{"compound": "YSc₄InN₆", "space_group": "C2/m", "method": "GW (G0W0 from PBE)", "computed bandgap energy [eV]": 1.73}
{"compound": "TiTaWMo", "space_group": "Cmm2", "system": "+1.6% biaxial strain in the (010) plane, other dimensions held", "method": "revTPSS", "computed bandgap energy [eV]": 0.00}
{"compound": "Na₂Ba₂H₃F₃", "space_group": "P-4m2", "system": "P = 6 GPa", "method": "HSE06@PBE", "computed bandgap energy [eV]": 4.75}
{"compound": "In2GaAlN4", "space_group": "P3m1", "system": "+0.5% biaxial strain in the (11-20) plane", "method": "DFT (PBE)", "computed bandgap energy [eV]": 0.47}
{"compound": "Ca₃PAs", "space_group": "Pmm2", "method": "PBE+D3(BJ)", "computed bandgap energy [eV]": 1.20}
{"compound": "CaPbHf₂O₆", "space_group": "Pmm2", "method": "DFT (PBE)", "computed bandgap energy [eV]": 3.33}
{"compound": "15R-ZnS", "space_group": "R3m", "system": "at 6 GPa", "method": "HSE06 hybrid DFT", "computed bandgap energy [eV]": 3.82, "lab value": "ZnS (phase not stated) at ambient pressure: band gap = 3.67 eV (bulk)"}
{"compound": "ScPb₂BiO₆", "space_group": "Amm2", "method": "r2SCAN meta-GGA", "remark": "doubtful: the gap is so narrow that the bands may be crossed or inverted", "computed bandgap energy [eV]": 0.10}
{"compound": "MoSi2-type OsAl₂", "method": "HSE06+D3(BJ)+SOC", "remark": "doubtful: the step to a band edge, which was taken from another method's bands, may not hold here", "computed bandgap energy [eV]": 1.11}
{"compound": "Li₄VCO₆", "space_group": "C2", "method": "PBE0", "computed bandgap energy [eV]": 4.09}
{"compound": "Li₂TaNbO₆", "space_group": "Pmm2", "method": "LAK", "computed bandgap energy [eV]": 2.54}
{"compound": "wurtzite CuI", "space_group": "P63mc", "system": "-0.8% uniaxial strain along [0001]", "method": "B3LYP", "computed bandgap energy [eV]": 2.66, "lab value": "unstrained CuI (F-43m): band gap = 2.95 eV (298 K)"}
{"compound": "AlInGa₆As₈", "space_group": "I-42m", "system": "uniaxially strained by -1% along [100]", "method": "HSE06@PBE", "computed bandgap energy [eV]": 1.45}
{"compound": "Cs2RbInF6", "space_group": "Fm-3m", "system": "-4.5% uniaxial strain along [111], other dimensions held", "method": "r2SCANh", "computed bandgap energy [eV]": 7.45}
{"compound": "InGaAl₂N₄", "space_group": "Pm", "method": "HSE06@PBE", "computed bandgap energy [eV]": 2.73}
{"compound": "Zr5Al2C3", "space_group": "R-3m", "system": "+0.5% biaxial strain in the (0001) plane", "method": "DFT-LDA", "computed bandgap energy [eV]": 0.00}